Computed values

[r²SCAN+rVV10] bis(trimethylsilyl)amine adsorbed on the bare (0001) surface of Ti, intact molecule, surface coverage 0.84 nm^-2 (remark: this method missed its lab check; the slab's magnetism is unchecked; the slab's magnetism is probably much exaggerated; at best metastable, as a reacted form is lower in r2SCAN+rVV10): adsorption energy (negative if bound) = -0.72 eV
[RPBE//rev-vdW-DF2] CH3CH(CH3)OH* → CH3C(CH3)OH* + H* on Cp-precovered Rh(111) (1.9 Cp/nm²), simulation cell of 1.57 nm² in the surface plane (remark: the clean surface's cell may differ in width): energy of the transition state less that on the clean surface, both relative to the gas = 0.16 eV
[DD-PBE0 on HSE06 geometries] BN [F-43m], Ni on B's site, charge +1, spin 1, about Cs symmetry, nucleus: N with 3 B at 1.55 to 1.56 Å and 1 Ni at 1.77 Å, 1.77 Å from the atom with the most spin: isotropic ¹⁴N hyperfine coupling a = 0.95 MHz, axial ¹⁴N hyperfine coupling b (A∥ = a + 2b) = -3.00 MHz, quadrupole coupling eQVzz/h of ¹⁴N = 3.23 MHz, net spin on the atom (in its Voronoi cell) = -0.074 electrons
[PBEsol ΔSCF on r²SCAN+rVV10 geometries] hydroxylated monoclinic HfO2(001) surface (7.6 bridging OH/nm²), C atom (bonded to 3 F and C; C-F 1.32 to 1.38 Å, C-C 1.56 Å) of intact adsorbed hexafluoroacetylacetone (enol), θ = 0.95 nm⁻² (remark: its lab check passed, but had no case like this; at best metastable, as a reacted form is lower): core-level C 1s binding energy (from the vacuum level of the adsorbate-free surface, calibrated to one measured line) = 297.57 eV
[RPBE-D3//r²SCAN+rVV10] NH2 on the (101) surface of α-cristobalite SiO2 carrying 4.9 Si–H groups per nm², coverage 0.61 per nm², reacted: its N on 1 Si, H came loose from the slab, and in the surface 1 Si-H bond opened (remark: not checked against measurements; other products may be lower): reactive adsorption energy from the gas (negative if exothermic) = -0.71 eV
[rev-vdW-DF2//r²SCAN+rVV10] bare GaN(10-10), reaction SiH3(NiPr2) → SiH3* + NiPr2* (dissociative adsorption), 0.99 nm² cell (remark: not checked against measurements): adsorption energy before reaction (negative if bound) = -1.17 eV
[binary-encounter-Bethe (BEB) theory on G0W0 levels//ωB97X-D3(BJ)] gaseous Te(OMe)2, name: dimethoxotellurium (remark: not checked against measurements): total electron-impact ionization cross section at 10 eV = 0.529 Å², total electron-impact ionization cross section at 12 eV = 1.27 Å², total electron-impact ionization cross section at 15 eV = 2.84 Å², total electron-impact ionization cross section at 20 eV = 5.93 Å², total electron-impact ionization cross section at 30 eV = 10.4 Å², total electron-impact ionization cross section at 50 eV = 14.0 Å²
[G0W0@ωB97X-D3(BJ)//ωB97X-D3(BJ)] gaseous PCl2(NHtBu), name: (tert-butylamino)dichlorophosphine (remark: not checked against measurements): binding energy of occupied level 18 (counted from the highest, with levels of like energy grouped) = 22.9 eV, binding energy of occupied level 19 (counted from the highest, with levels of like energy grouped) = 24.6 eV, binding energy of occupied level 20 (counted from the highest, with levels of like energy grouped) = 24.9 eV, binding energy of occupied level 21 (counted from the highest, with levels of like energy grouped) = 26.1 eV, binding energy of occupied level 22 (counted from the highest, with levels of like energy grouped) = 28.8 eV
[r²SCAN ΔSCF on r²SCAN+rVV10 geometries] hydrogen-passivated Ge(100)-2×1 surface with a single H on every dimer atom, C atom (in C2H6In; bonded to 3 H and In; one of 2 alike) of reacted InMe3 (split into C2H6In (on Ge) and CH3 (on Ge)), θ = 0.78 nm⁻² (remark: its lab check passed, but had no case like this; other products may be lower): core-level C 1s binding energy (from the vacuum level of the adsorbate-free surface, calibrated to one measured line) = 288.43 eV
[r²SCAN with semicore states] amorphous indium zinc oxide with an atomic In:Zn ratio of 5:1, O atom (bonded to 4 In at 2.15 to 2.34 Å), pristine, quenched model 4 (remark: such values missed their lab check; a learned potential made the glass): quadrupole coupling C_Q of ¹⁷O = 1.90 MHz
[r2SCAN] ordered Hf0.5Zr0.5O2 [Pc, no. 7], Ta(Hf)-Va(Zr) associate, polar orthorhombic phase, Hf and Zr in alternate (001) planes, charge -1, atom: O with 1 O at 1.49 Å and 1 Hf at 2.12 Å, 1.7 Å from the defect: Bader charge of O (ground state) = -0.63 e, change in the Bader charge of O (from the perfect crystal) = 0.69 e
[PW6B95-D3(BJ) on a saddle from the learned potential OrbMol-v2] homogeneous gas reaction in which Ni(PF3)3 oxidatively adds CH4 to afford NiH(CH3)(PF3)3 (remark: not checked against measurements; DFT didn't confirm this saddle): transition-state electronic energy relative to the separated reactants (singlet path) = 128.5 kJ/mol